Compound	Symmetry	Functional	States at Fermi level with spin-orbit coupling [per eV per atom]
BaTeSe2	Pm	r2SCAN+rVV10	0.04